the reaction Co(acac)2(g) + 2/3 Si3H8(g) → CoSi2(s) + 3 C2H2(g) + 4 CO(g) + 20/3 H2(g), acac: acetylacetonate by ωB97M(2) with measured sublimation enthalpies and rev-vdW-DF2's formation energy of the solid (remark: the same calculation in ωB97M-V missed its lab check) => enthalpy change of the reaction at 298 K 8.75 eV
reaction 1/2 [Al(N(CH3)2)3]2(g) + CoCp(CO)2(g) + H2(g) → CoAl(s) + CH3CHCH2(g) + 3 CH3NCH2(g) + C2H4(g) + 2 CO(g) by ωB97M(2) with measured sublimation enthalpies and rev-vdW-DF2's formation energy of the solid (remark: the same calculation in ωB97M-V missed its lab check) => enthalpy change of the reaction at 298 K 6.32 eV
the reaction 3 Ir(CH2CHCH2)(CO)3(g) + SiH2Cl2(g) → Ir3Si(s) + 3/2 CH3CHCH2(g) + 3/2 CH2CCH2(g) + 9 CO(g) + 2 HCl(g) by ωB97M(2) with measured sublimation enthalpies and rev-vdW-DF2's formation energy of the solid (remark: the same calculation in ωB97M-V missed its lab check) => enthalpy change of the reaction at 298 K 6.86 eV
reaction Ru(acac)2(CO)2(g) + 5 H2(g) → Ru(s) + 6 CO(g) + 6 CH4(g), acac: acetylacetonate by ωB97M-V with measured sublimation enthalpies (remark: this method missed its lab check) => enthalpy change of the reaction at 298 K -0.53 eV
reaction Co(acac)3(g) + 1/3 Si3H8(g) → CoSi(s) + 9/4 CH3CHCHC(CH3)O(g) + 15/4 CO(g) + 17/6 H2(g), acac: acetylacetonate by ωB97M-V with measured sublimation enthalpies and rev-vdW-DF2's formation energy of the solid (remark: this method missed its lab check) => enthalpy change of the reaction at 298 K 2.71 eV
the reaction NiCp(NO)(g) + 5 SiH2Cl2(g) → NiSi2(s) + CpH(g) + 3 SiCl2(g) + 4 HCl(g) + NH3(g) + H2O(g) by ωB97M(2) with measured sublimation enthalpies and rev-vdW-DF2's formation energy of the solid (remark: the same calculation in ωB97M-V missed its lab check) => enthalpy change of the reaction at 298 K 3.64 eV
the reaction MoOCl4(g) + 6 SiHCl3(g) + H2(g) → MoSi2(s) + 4 SiCl4(g) + 6 HCl(g) + H2O(g) by CCSD(T) with measured sublimation enthalpies and rev-vdW-DF2's formation energy of the solid => enthalpy change of the reaction at 298 K -1.08 eV
reaction 3 Ir(CH2CHCH2)(CO)3(g) + 5/3 Si3H8(g) → Ir3Si5(s) + 3 CH3CHCH2(g) + 9 CO(g) + 31/6 H2(g) by CCSD(T) with measured sublimation enthalpies and rev-vdW-DF2's formation energy of the solid => enthalpy change of the reaction at 298 K -4.40 eV
the reaction Mo(PhMe)2(g) + 7 chd(g) → Mo(s) + 28/3 C6H6(g) + 8 H2(g), chd: 1,3-cyclohexadiene by ωB97M(2) with measured sublimation enthalpies (remark: the same calculation in ωB97M-V missed its lab check) => enthalpy change of the reaction at 298 K -1.88 eV
the reaction Ti(N(CH3)2)4(g) + 3 Al(CH3)3(g) + 5/2 H2(g) → Al3Ti(s) + 4 CH3NCH2(g) + 9 CH4(g) by ωB97M-V with measured sublimation enthalpies and rev-vdW-DF2's formation energy of the solid (remark: this method missed its lab check) => enthalpy change of the reaction at 298 K -1.20 eV
reaction Ir(C2H4)2Cp(g) + 49/2 H2O2(g) → Ir(s) + 9 CO2(g) + 31 H2O(g) by ωB97M(2) with measured sublimation enthalpies (remark: the same calculation in ωB97M-V missed its lab check) => enthalpy change of the reaction at 298 K -81.73 eV
reaction Rh(C2H4)2(acac)(g) + 43/2 O3(g) → Rh(s) + 7 CO2(g) + 2 CO(g) + 43/2 O2(g) + 15/2 H2O(g), acac: acetylacetonate by ωB97M(2) with measured sublimation enthalpies (remark: the same calculation in ωB97M-V missed its lab check) => enthalpy change of the reaction at 298 K -85.79 eV
reaction 7/3 AlH3(N(CH3)3)(g) + 1/4 [CuCl]4(g) → CuAl2(s) + 1/3 AlCl3(g) + 7/3 N(CH3)3(g) + 7/2 H2(g) by ωB97M(2) with measured sublimation enthalpies and rev-vdW-DF2's formation energy of the solid (remark: the same calculation in ωB97M-V missed its lab check) => enthalpy change of the reaction at 298 K -0.91 eV
the reaction TiCl4(g) + 5/2 SiH4(g) → TiSi2(s) + 1/2 SiCl2(g) + 7/2 H2(g) + 3 HCl(g) by CCSD(T) with measured sublimation enthalpies and rev-vdW-DF2's formation energy of the solid => enthalpy change of the reaction at 298 K 1.93 eV
reaction 2 Ru(C6H6)(chd)(g) + 9 SiH2Cl2(g) → Ru2Si3(s) + 4 C6H6(g) + 6 SiHCl3(g) + 8 H2(g), chd: 1,3-cyclohexadiene by ωB97M-V with measured sublimation enthalpies and rev-vdW-DF2's formation energy of the solid (remark: this method missed its lab check) => enthalpy change of the reaction at 298 K -6.59 eV
the reaction TaBr5(g) + Si2Cl6(g) + 11/2 H2(g) → TaSi2(s) + 5 HBr(g) + 6 HCl(g) by ωB97M(2) with measured sublimation enthalpies and rev-vdW-DF2's formation energy of the solid (remark: the same calculation in ωB97M-V missed its lab check) => enthalpy change of the reaction at 298 K 6.57 eV
the reaction WF6(g) + 7/2 SiH4(g) → WSi2(s) + 3/2 SiF4(g) + 7 H2(g) by ωB97M-V with measured sublimation enthalpies and rev-vdW-DF2's formation energy of the solid (remark: this method missed its lab check) => enthalpy change of the reaction at 298 K -7.54 eV
the reaction 13/2 [Al(N(CH3)2)3]2(g) + 12 Ti(CH3)Cl3(g) → Ti3Al(s) + 12 Al(N(CH3)2)2(CH3)(g) + 9 TiCl4(g) + 15/2 HN(CH3)2(g) + 15/2 CH3NCH2(g) by ωB97M-V with measured sublimation enthalpies and rev-vdW-DF2's formation energy of the solid (remark: this method missed its lab check) => enthalpy change of the reaction at 298 K 23.94 eV
the reaction Ni(PF3)4(g) + 1/2 [AlI3]2(g) + 3/2 H2(g) → NiAl(s) + 4 PF3(g) + 3 HI(g) by CCSD(T) with measured sublimation enthalpies and rev-vdW-DF2's formation energy of the solid => enthalpy change of the reaction at 298 K 3.92 eV
reaction Ru(Me-amd)2(CO)2(g) + SiCl4(g) → RuSi(s) + 2 CH3NCCH2(g) + 1/4 C2H4(g) + 3/2 HCN(g) + 2 CO(g) + 4 HCl(g) + 1/2 NH3(g), Me-amd: N,N'-dimethylacetamidinate by CCSD(T) with measured sublimation enthalpies and rev-vdW-DF2's formation energy of the solid => enthalpy change of the reaction at 298 K 7.95 eV
the reaction 5 Al(C2H5)3(g) + TaBr5(g) → Ta(s) + 5 Al(C2H5)2Br(g) + 5/2 C2H4(g) + 5/2 C2H6(g) by ωB97M(2) with measured sublimation enthalpies (remark: the same calculation in ωB97M-V missed its lab check) => enthalpy change of the reaction at 298 K -2.11 eV